HSE run on TlSe-type InGaTe2 (I4/mcm), Sn substituting for Te, 1 in 16 finished: theoretical maximum bandgap in the neighbourhood of the Fermi energy = 0.298 eV, theoretical gap between the highest occupied and lowest unoccupied levels = 0.298 eV
r2SCAN+D3(BJ) run on tetragonal Cd2OSe (I-42d, tetragonal), Bi_Cd, 1 out of 16 finished: theoretical maximum bandgap in the neighbourhood of the Fermi energy = 0.858 eV, theoretical gap between the highest occupied and lowest unoccupied levels = 0.000 eV
HSE run on TiGeN2O (Cc), Al substituting for Ge, 1 in 6 finished: theoretical maximum bandgap in the neighbourhood of the Fermi energy = 2.473 eV, theoretical gap between the highest occupied and lowest unoccupied levels = 1.447 eV, total spin moment ms of the cell = 1 μB, largest on-site spin moment = 0.661 μB
DD-r2SCANH run on 2H-BaNiO3, Br_O, 5.56% Br doping finished: theoretical maximum bandgap in the neighbourhood of the Fermi energy = 1.362 eV, theoretical gap between the highest occupied and lowest unoccupied levels = 0.945 eV, total spin moment ms of the cell = 1 μB, largest on-site spin moment = 0.630 μB
GGA-PBEsol run on Sr2CoNbO6 (Fm-3m), Hf substituting for Nb, 1 in 4 finished: theoretical maximum bandgap in the neighbourhood of the Fermi energy = 0.406 eV, theoretical gap between the highest occupied and lowest unoccupied levels = 0.000 eV
r2SCAN+SOC run on YTa3N6 (P21/m), P substituting for N (site 1 of 6), 4.17% P finished: theoretical maximum bandgap in the neighbourhood of the Fermi energy = 0.587 eV, theoretical gap between the highest occupied and lowest unoccupied levels = 0.587 eV
WC run on tetragonal Cs2SnBr2Cl4 (I4/mmm, tetragonal) (remark: doubtful: the result may have an error that comes from the set-up or the analysis) finished: theoretical maximum bandgap in the neighbourhood of the Fermi energy = 2.579 eV
HSE run on orthorhombic BaIn2S2Se2 (Cccm, orthorhombic) finished: theoretical maximum bandgap in the neighbourhood of the Fermi energy = 2.997 eV, theoretical gap between the highest occupied and lowest unoccupied levels = 2.997 eV